Crystal & Space group & System & Theory & Remark & Valence band maximum below the vacuum level [eV] \\
\hline
In$_5$GaSe$_6$ & - & sheet & SCAN & doubtful & 6.14 \\
Bi2SSeTe & R3m, no. 160 & free-standing 2D crystal, 3L & PBE+D3(BJ) & doubtful & 5.78 \\